First-principles data

GeS2 (I-42d), biaxial ε∥ = -1.5%, (001) plane / HSE06 hybrid DFT (remark: without LO-TO splitting) / highest optical phonon frequency at Γ: 411 cm-1